Simulation summary

Within HSE03, a (112̄0)-oriented MgSn₄Te₅ surface (No. 166) (8.8 Å thin film) is found to have an electron affinity χ of 3.77 eV.
Se_Po⁰ (site 2 of 2) in Cs₃PoSe (No. 174) (30-site supercell) was studied in DFT-r2SCAN, where its average displacement of first-nearest-neighbor atoms away from the defect site equals -0.145 Å and its maximum displacement of a host atom from its unrelaxed position equals 0.200 Å.
Within DFT-r2SCAN, V_Mo⁰ in WMo₂CrN₄ (No. 187) (32 atoms per supercell, pure elements as reference) is found to have a ΔE_f of 0.18 eV.
a (1 1 0)-oriented RuPtNi₂Al₄ surface (No. 99) (4.2 Å thin film) was studied in DFT-r2SCAN (remark: doubtful), where its density of states N(E) averaged over approximately E_F ± 0.2 eV equals 0.502 states/eV per atom.
Within DFT (LDA), a neutral Sr vacancy (16-fold site) in Sr5Al5Sn (P-6m2) (44-atom cell, from the pure elements) (remark: doubtful: it includes the strain energy of another functional's geometry) is found to have a ΔE_f of 1.90 eV.
Hf_Pd⁰ in MgHf₃Pd₄ (No. 123) (32-site supercell) was studied in BEEF-vdW, where its density of states N(E) averaged over approximately E_F ± 0.4 eV equals 0.859 states/eV per atom.
Within DFT-r2SCAN, I_Te in kotulskite (PdTe) (No. 194) (1 of 16 replaced) is found to have a density of states N(E) averaged over approximately E_F ± 0.4 eV of 0.511 states/eV per atom.
Within DFT-PBEsol, Y₂PdPtGa₄Al₈ (No. 139) is found to have a ΔE_f of -0.58 eV/atom.
Ca_Mg in sodalite-type Mg₄P₆N₁₂S (1 of 8 replaced) was studied in r2SCAN+rVV10, where its calculated width of the largest electronic gap close to E_F equals 5.277 eV and its calculated HOMO-LUMO gap equals 5.277 eV.
A thin film exposing the (0001) face of Mg₃La (about 8 Å thick, with calcium in place of the outermost lanthanum) was studied in DFT-r2SCAN, where its workfunction equals 3.42 eV.
a (1 1 0)-oriented V₃Ir surface (No. 225) (8.4 Å thin film) was studied in r2SCAN+rVV10, where its workfunction equals 4.91 eV.
Within DFT-PBEsol, the (010) surface of Ag5BiTe6 (C2/m) (6.2 Å film) is found to have a density of states N(E) averaged over approximately E_F ± 0.2 eV of 0.754 states/eV per atom.